SnGeSb4Se4Te4 (Cm) by rVV10 => average distance from Ge to its 3 nearest neighbors 2.846 Å, average distance from Sn to its 3 nearest neighbors 2.995 Å